DFT results

| Compound | System | Method | Remark | C_Q(⁶⁷Zn) [MHz] |
|---|---|---|---|---|
| amorphous InGaZnO4 of low density (5.53 g/cm³) | Zn atom (bonded to 4 O; 3.03 Å from the defect) at interstitial H (charge -1; as a hydroxyl; nearest metals Zn at 2.3 Å, Zn at 2.4 Å, Ga at 3.0 Å, In at 3.0 Å and Zn at 3.0 Å) | LAK on r²SCAN geometries | such values missed their lab check; a learned potential made the glass; metals trap two of the electrons, and in HSE06 such forms are almost never as stable as charge +1; includes a lasting rearrangement of the glass; the sign means little, as η is near 1 | 30.7 |